## Hg₂CdTe₂S (space group Cmc2₁)
r²SCAN+SOC results
remark: The undoped crystal's own electrons and holes change the coefficient by 10 μV/K or more up to 10¹⁸ per cm³ at 300 K, up to 10¹⁹ at 600 K and up to 10²⁰ at 900 K, and the second set's often at heavier doping and lower temperature too. Those values, of which some even have their sign reversed, hang on the gap, and on giving electrons and holes the same relaxation time. r2SCAN usually makes a gap too narrow. HSE06 gives these bands a gap of 0.47 eV
Seebeck coefficient at zero doping and 300 K with 1/τ(E) ∝ DOS(E): -112 uV/K
Seebeck coefficient at zero doping and 600 K with 1/τ(E) ∝ DOS(E): -57 uV/K
Seebeck coefficient at zero doping and 900 K with 1/τ(E) ∝ DOS(E): -46 uV/K

## SrYAuSe₃ (space group P2₁/m)
HSE06+SOC results
Seebeck coefficient at zero doping and 600 K with 1/τ(E) ∝ DOS(E): -546 uV/K
Seebeck coefficient at zero doping and 900 K with 1/τ(E) ∝ DOS(E): -402 uV/K

## AgMnO₄ (space group P2₁/c)
r²SCAN+SOC results
remark: The undoped crystal's own electrons and holes change the coefficient by 10 μV/K or more up to 10¹⁸ per cm³ at 600 K and up to 10²⁰ at 900 K, and the second set's often at heavier doping and lower temperature too. Those values hang on the gap, and on giving electrons and holes the same relaxation time. r2SCAN usually makes a gap too narrow. HSE06 gives these bands a gap of 1.41 eV
Seebeck coefficient at zero doping and 600 K with 1/τ(E) ∝ DOS(E): 265 uV/K
Seebeck coefficient at zero doping and 900 K with 1/τ(E) ∝ DOS(E): 200 uV/K

## K₂GeAs₂ (space group Ibam)
HSE06+SOC results
Seebeck coefficient at zero doping and 900 K with 1/τ(E) ∝ DOS(E): -164 uV/K

## Sr₂ScTaS₆ (space group P2₁/c)
HSE06+SOC results
Seebeck coefficient at zero doping and 900 K with 1/τ(E) ∝ DOS(E): -126 uV/K

## NaSmSe₂ (space group R-3m)
r²SCAN+SOC results
Seebeck coefficient at zero doping and 900 K with 1/τ(E) ∝ DOS(E): -608 uV/K

## AgInSe₂ (space group Pna2₁)
r²SCAN+SOC results
remark: The undoped crystal's own electrons and holes change the coefficient by 10 μV/K or more up to 10¹⁸ per cm³ at 600 K and up to 10¹⁹ at 900 K, and the second set's often at heavier doping and lower temperature too. Those values, of which some even have their sign reversed, hang on the gap, and on giving electrons and holes the same relaxation time. r2SCAN usually makes a gap too narrow. HSE06 gives these bands a gap of 0.99 eV
Seebeck coefficient at zero doping and 300 K with 1/τ(E) ∝ DOS(E): -786 uV/K
Seebeck coefficient at zero doping and 600 K with 1/τ(E) ∝ DOS(E): -377 uV/K
Seebeck coefficient at zero doping and 900 K with 1/τ(E) ∝ DOS(E): -239 uV/K

## MgAgAs-type YAuPb
r²SCAN+SOC results
remark: The undoped crystal's own electrons and holes change the coefficient by 10 μV/K or more up to 10²⁰ per cm³ at 300 K, up to 10²⁰ at 600 K and up to 10²⁰ at 900 K, and the second set's often at heavier doping and lower temperature too. Those values, of which some even have their sign reversed, hang on the overlap, and on giving electrons and holes the same relaxation time. r2SCAN can close a real gap. HSE06 gives these bands no gap
Seebeck coefficient at zero doping and 300 K with 1/τ(E) ∝ DOS(E): 55 uV/K
Seebeck coefficient at zero doping and 600 K with 1/τ(E) ∝ DOS(E): 41 uV/K
Seebeck coefficient at zero doping and 900 K with 1/τ(E) ∝ DOS(E): 30 uV/K

## Li3RhH4 (space group Cmcm)
HSE06+SOC results
Seebeck coefficient at zero doping and 600 K with 1/τ(E) ∝ DOS(E): -726 uV/K
Seebeck coefficient at zero doping and 900 K with 1/τ(E) ∝ DOS(E): -434 uV/K

## CaTiN₂ (space group Pmmn)
r²SCAN+SOC results
remark: The undoped crystal's own electrons and holes change the coefficient by 10 μV/K or more up to 10¹⁸ per cm³ at 900 K, and the second set's often at heavier doping and lower temperature too. Those values hang on the gap, and on giving electrons and holes the same relaxation time. r2SCAN usually makes a gap too narrow. HSE06 gives these bands a gap of 1.84 eV
Seebeck coefficient at zero doping and 600 K with 1/τ(E) ∝ DOS(E): -409 uV/K
Seebeck coefficient at zero doping and 900 K with 1/τ(E) ∝ DOS(E): -400 uV/K

## Ag₂HgSiO₄ (space group Fmm2)
r²SCAN+SOC results
remark: The undoped crystal's own electrons and holes change the coefficient by 10 μV/K or more up to 10²⁰ per cm³ at 300 K, up to 10²¹ at 600 K and up to 10²¹ at 900 K, and the second set's often at heavier doping and lower temperature too. Those values, of which some even have their sign reversed, hang on the gap, and on giving electrons and holes the same relaxation time. r2SCAN usually makes a gap too narrow. HSE06 gives these bands a gap of 1.09 eV
Seebeck coefficient at zero doping and 300 K with 1/τ(E) ∝ DOS(E): -126 uV/K
Seebeck coefficient at zero doping and 600 K with 1/τ(E) ∝ DOS(E): -96 uV/K
Seebeck coefficient at zero doping and 900 K with 1/τ(E) ∝ DOS(E): -85 uV/K

## Cd₄TeSe₂S (space group I-42m)
HSE06+SOC results
Seebeck coefficient at zero doping and 900 K with 1/τ(E) ∝ DOS(E): -804 uV/K

## FePTe (space group P2₁/c)
r²SCAN+SOC results
remark: The undoped crystal's own electrons and holes change the coefficient by 10 μV/K or more up to 10¹⁹ per cm³ at 900 K, and the second set's often at heavier doping and lower temperature too. Those values, of which some even have their sign reversed, hang on the gap, and on giving electrons and holes the same relaxation time. r2SCAN usually makes a gap too narrow
Seebeck coefficient at zero doping and 600 K with 1/τ(E) ∝ DOS(E): -127 uV/K
Seebeck coefficient at zero doping and 900 K with 1/τ(E) ∝ DOS(E): -230 uV/K

## 1T-SnSe2 (space group P-3m1)
r²SCAN+SOC results
remark: The undoped crystal's own electrons and holes change the coefficient by 10 μV/K or more up to 10¹⁸ per cm³ at 600 K and up to 10¹⁹ at 900 K, and the second set's often at heavier doping and lower temperature too. Those values, of which some even have their sign reversed, hang on the gap, and on giving electrons and holes the same relaxation time. r2SCAN usually makes a gap too narrow. HSE06 gives these bands a gap of 1.21 eV
Seebeck coefficient at zero doping and 600 K with 1/τ(E) ∝ DOS(E): -684 uV/K
Seebeck coefficient at zero doping and 900 K with 1/τ(E) ∝ DOS(E): -491 uV/K

## W₃MoSe₄S₄ (space group P3m1)
r²SCAN+SOC results
remark: The undoped crystal's own electrons and holes change the coefficient by 10 μV/K or more up to 10¹⁹ per cm³ at 900 K, and the second set's often at heavier doping and lower temperature too. Those values hang on the gap, and on giving electrons and holes the same relaxation time. r2SCAN usually makes a gap too narrow. HSE06 gives these bands a gap of 0.96 eV
Seebeck coefficient at zero doping and 600 K with 1/τ(E) ∝ DOS(E): 41 uV/K
Seebeck coefficient at zero doping and 900 K with 1/τ(E) ∝ DOS(E): -19 uV/K

## HfAl₄C₄ (space group P-3m1)
r²SCAN+SOC results
remark: The undoped crystal's own electrons and holes change the coefficient by 10 μV/K or more up to 10²¹ per cm³ at 300 K, up to 10²¹ at 600 K and up to 10²¹ at 900 K, and the second set's often at heavier doping and lower temperature too. Those values, of which some even have their sign reversed, hang on the overlap, and on giving electrons and holes the same relaxation time. r2SCAN can close a real gap. HSE06 gives these bands no gap
Seebeck coefficient at zero doping and 300 K with 1/τ(E) ∝ DOS(E): -38 uV/K
Seebeck coefficient at zero doping and 600 K with 1/τ(E) ∝ DOS(E): -82 uV/K
Seebeck coefficient at zero doping and 900 K with 1/τ(E) ∝ DOS(E): -95 uV/K

## HgSbAs (space group R3m)
r²SCAN+SOC results
remark: The undoped crystal's own electrons and holes change the coefficient by 10 μV/K or more up to 10²¹ per cm³ at 300 K, up to 10²¹ at 600 K and up to 10²¹ at 900 K, and the second set's often at heavier doping and lower temperature too. Those values, of which some even have their sign reversed, hang on the overlap, and on giving electrons and holes the same relaxation time. r2SCAN can close a real gap. HSE06 gives these bands no gap
Seebeck coefficient at zero doping and 300 K with 1/τ(E) ∝ DOS(E): 5 uV/K
Seebeck coefficient at zero doping and 600 K with 1/τ(E) ∝ DOS(E): 14 uV/K
Seebeck coefficient at zero doping and 900 K with 1/τ(E) ∝ DOS(E): 20 uV/K

## PdTeI₂ (space group P-1)
r²SCAN+SOC results
remark: The undoped crystal's own electrons and holes change the coefficient by 10 μV/K or more up to 10¹⁸ per cm³ at 300 K, up to 10²⁰ at 600 K and up to 10²⁰ at 900 K, and the second set's often at heavier doping and lower temperature too. Those values, of which some even have their sign reversed, hang on the gap, and on giving electrons and holes the same relaxation time. r2SCAN usually makes a gap too narrow. HSE06 gives these bands a gap of 0.49 eV
Seebeck coefficient at zero doping and 300 K with 1/τ(E) ∝ DOS(E): -214 uV/K
Seebeck coefficient at zero doping and 600 K with 1/τ(E) ∝ DOS(E): -136 uV/K
Seebeck coefficient at zero doping and 900 K with 1/τ(E) ∝ DOS(E): -106 uV/K

## Rh₂WO₆ (space group P4₂/mnm)
HSE06+SOC results
Seebeck coefficient at zero doping and 900 K with 1/τ(E) ∝ DOS(E): -660 uV/K

## vysotskite (PdS)
r²SCAN+SOC results
remark: The undoped crystal's own electrons and holes change the coefficient by 10 μV/K or more up to 10¹⁹ per cm³ at 300 K, up to 10²⁰ at 600 K and up to 10²¹ at 900 K, and the second set's often at heavier doping and lower temperature too. Those values, of which some even have their sign reversed, hang on the gap, and on giving electrons and holes the same relaxation time. r2SCAN usually makes a gap too narrow. HSE06 gives these bands a gap of 0.87 eV
Seebeck coefficient at zero doping and 300 K with 1/τ(E) ∝ DOS(E): -294 uV/K
Seebeck coefficient at zero doping and 600 K with 1/τ(E) ∝ DOS(E): -162 uV/K
Seebeck coefficient at zero doping and 900 K with 1/τ(E) ∝ DOS(E): -120 uV/K

## Ca₄PNSe (space group Cmcm)
HSE06+SOC results
Seebeck coefficient at zero doping and 900 K with 1/τ(E) ∝ DOS(E): -654 uV/K

## cinnabar HgTe
HSE06+SOC results
Seebeck coefficient at zero doping and 600 K with 1/τ(E) ∝ DOS(E): -714 uV/K
Seebeck coefficient at zero doping and 900 K with 1/τ(E) ∝ DOS(E): -463 uV/K

## CrB-type VB (space group Cmcm)
HSE06+SOC results
Seebeck coefficient at zero doping and 300 K with 1/τ(E) ∝ DOS(E): -5 uV/K
Seebeck coefficient at zero doping and 600 K with 1/τ(E) ∝ DOS(E): -7 uV/K
Seebeck coefficient at zero doping and 900 K with 1/τ(E) ∝ DOS(E): -11 uV/K

## Y₂CuInS₄ (space group Cmcm)
HSE06+SOC results
Seebeck coefficient at zero doping and 900 K with 1/τ(E) ∝ DOS(E): 101 uV/K